DFT results

Compound  Symmetry  Case  Method  Remark  Result
tetragonal Sr3Nb2O7  I4/mmm, No. 139  -  PBEsol+DMFT  -  largest persistent d-electron local moment in the paramagnet 0.187 Bohr magnetons; maximum instantaneous local moment of a d shell 1.492 Bohr magnetons
cubic Ag4TeO4S  P2_13, No. 198  iron substitutional on silver (Fe_Ag) (6-fold site), 1 out of 16  PBEsol+DMFT  -  largest persistent d-electron local moment in the paramagnet 2.917 Bohr magnetons; maximum instantaneous local moment of a d shell 2.973 Bohr magnetons
hexagonal Mn5Ni(10-10)  P-62m, No. 189  3.7 Å thick  PBEsol+DMFT  -  largest persistent d-electron local moment in the paramagnet 2.254 Bohr magnetons; maximum instantaneous local moment of a d shell 2.863 Bohr magnetons
Mn2TiS4  Cm  (010) surface, 6.4 Å film  PBEsol+DMFT  -  largest persistent d-electron local moment in the paramagnet 3.679 Bohr magnetons; maximum instantaneous local moment of a d shell 3.831 Bohr magnetons
Cr3Si-type Mo3Pt  -  silver substitutional on platinum (Ag_Pt), 1 out of 8  PBEsol+DMFT  -  largest persistent d-electron local moment in the paramagnet 0.136 Bohr magnetons; maximum instantaneous local moment of a d shell 1.781 Bohr magnetons
monoclinic MnFeIr4Ga8  C2/m, No. 12  -  PBEsol+DMFT  -  largest persistent d-electron local moment in the paramagnet 3.203 Bohr magnetons; maximum instantaneous local moment of a d shell 3.413 Bohr magnetons
Ru2CoNi2Al5  P4/mmm  neutral Ni vacancy, 40-atom cell  PBEsol+DMFT  -  largest persistent d-electron local moment in the paramagnet 0.310 Bohr magnetons; maximum instantaneous local moment of a d shell 1.375 Bohr magnetons
VNb2TaO8  Imm2  (010) surface, 3.4 Å film  PBEsol+DMFT  not the ground state  largest persistent d-electron local moment in the paramagnet 2.899 Bohr magnetons; maximum instantaneous local moment of a d shell 2.981 Bohr magnetons
Ti2TaMn3  P4/mmm  -  PBEsol+DMFT  -  largest persistent d-electron local moment in the paramagnet 0.487 Bohr magnetons; maximum instantaneous local moment of a d shell 1.987 Bohr magnetons; quasiparticle mass renormalisation 1.377
Hf2Ni  I4/mcm  -  PBEsol+DMFT  -  largest persistent d-electron local moment in the paramagnet 0.035 Bohr magnetons; maximum instantaneous local moment of a d shell 1.043 Bohr magnetons; quasiparticle mass renormalisation 1.046
tetragonal TaNi  P4/nmm, No. 129  -  PBEsol+DMFT  -  largest persistent d-electron local moment in the paramagnet 0.054 Bohr magnetons; maximum instantaneous local moment of a d shell 1.041 Bohr magnetons; quasiparticle mass renormalisation 1.107
CuRhF6  R-3  -  PBEsol+DMFT  -  largest persistent d-electron local moment in the paramagnet 0.944 Bohr magnetons; maximum instantaneous local moment of a d shell 1.335 Bohr magnetons
trigonal KTiO6I  P312, No. 149  -  PBEsol+DMFT  -  largest persistent d-electron local moment in the paramagnet 0.028 Bohr magnetons; maximum instantaneous local moment of a d shell 1.146 Bohr magnetons
tetragonal SrCr2As2  I4/mmm, No. 139  -  PBEsol+DMFT  not the ground state  largest persistent d-electron local moment in the paramagnet 3.162 Bohr magnetons; maximum instantaneous local moment of a d shell 3.516 Bohr magnetons
tetragonal CoPtNi6  P4/mmm, No. 123  -  PBEsol+DMFT  -  largest persistent d-electron local moment in the paramagnet 1.430 Bohr magnetons; maximum instantaneous local moment of a d shell 1.802 Bohr magnetons
HfVGe  P4/nmm  -  PBEsol+DMFT  -  largest persistent d-electron local moment in the paramagnet 0.182 Bohr magnetons; maximum instantaneous local moment of a d shell 1.849 Bohr magnetons; quasiparticle mass renormalisation 1.213
tetragonal Ca2Co4Ge3P  P4mm, No. 99  nickel substitutional on cobalt (Ni_Co) (next to 2 Ge and 2 P), doped with 12.5% nickel  PBEsol+DMFT  -  largest persistent d-electron local moment in the paramagnet 0.323 Bohr magnetons; maximum instantaneous local moment of a d shell 1.393 Bohr magnetons
orthorhombic LaCuO3  Imma, No. 74  neutral oxygen monovacancy (V_O) (5-fold site), calculated in a cell of 40 atoms  PBEsol+DMFT  -  largest persistent d-electron local moment in the paramagnet 0.165 Bohr magnetons; maximum instantaneous local moment of a d shell 0.945 Bohr magnetons
Rh4Co5  I4/mmm  -  PBEsol+DMFT  -  largest persistent d-electron local moment in the paramagnet 0.791 Bohr magnetons; maximum instantaneous local moment of a d shell 1.664 Bohr magnetons; quasiparticle mass renormalisation 1.959
rhombohedral HfZr3MoC5  R3m, No. 160  boron substitutional on carbon (B_C) (site 3 of 5), 1 out of 15  PBEsol+DMFT  -  largest persistent d-electron local moment in the paramagnet 0.126 Bohr magnetons; maximum instantaneous local moment of a d shell 1.751 Bohr magnetons
tetragonal MnCo2Ge  P4/mmm, No. 123  -  PBEsol+DMFT  -  largest persistent d-electron local moment in the paramagnet 3.359 Bohr magnetons; maximum instantaneous local moment of a d shell 3.547 Bohr magnetons
orthorhombic Hf2CrN3(001)  Immm, No. 71  9.2 Å thick  PBEsol+DMFT  -  largest persistent d-electron local moment in the paramagnet 2.738 Bohr magnetons; maximum instantaneous local moment of a d shell 3.053 Bohr magnetons
MgCu2O4  Imma  N substituting for O (next to 2 Cu and 2 Mg), 12.5% N  PBEsol+DMFT  -  largest persistent d-electron local moment in the paramagnet 0.535 Bohr magnetons; maximum instantaneous local moment of a d shell 0.995 Bohr magnetons
1T-vanadium(IV) selenide  -  bismuth substitutional on selenium (Bi_Se), 1 out of 18  PBEsol+DMFT  doubtful: the cells may differ in a second way, such as a distortion that only some of them made, so their differences needn't come from the stated change  largest persistent d-electron local moment in the paramagnet 0.974 Bohr magnetons; maximum instantaneous local moment of a d shell 2.045 Bohr magnetons